Compound; System; Method; Remark; ⁹¹Zr Fermi contact term A_iso [MHz]
monoclinic zirconium oxide; Ta_Zr-Si_Zr complex, charge 0, spin 1/2, about C1 symmetry, nucleus: Zr with 7 O at 2.04 to 2.28 Å, 3.47 Å from the atom with the most spin; PBEsol on HSE06 geometries; "hardly checked against measurements for such a metal; this charge is never the stable one; the isotropic part is numerically unsure by about 3 MHz; the isotropic part lacks core polarization"; -6.77